Computed values

Task: estimate the HSE06@PBE result for an ultrathin sheet of monoclinic ordered WSe1.5S0.5 (space group Cm) (number of layers: 1).
Answer: calculated energy gap 2.1 eV

Q: What does DFT (PBEsol) give for the (110) facet of B2 RuSc (t_film = 13.6 Å)?
A: The electron work function is 3.8 eV.